Computed values

Task: estimate the r2SCAN result for a Zn atom (bonded to 4 O at 1.91 to 2.10 Å) in amorphous phase of InGaZnO4 (3 K/ps quench) (defect-free, melt-quenched sample 5) (remark: such values missed their lab check; a learned potential made the glass).
Answer: quadrupole coupling C_Q of ⁶⁷Zn -24.4 MHz and field-gradient asymmetry η 0.53